Zn2CrAl3O8 in R-3m, Mn substituting for Cr, 1 in 4
functional: LC-ωPBE
calculated largest spacing between adjacent energy levels near the Fermi level: 8.415 eV
calculated energy gap between occupied and unoccupied states: 8.415 eV
M_tot per cell: 13 Bohr magnetons
maximum site-projected spin moment: 3.479 Bohr magnetons

Ta2CrSe6 in C2/m, freestanding sheet, 1 monolayer
functional: r2SCAN+rVV10
total magnetic moment per atom: 0.28 μB per atom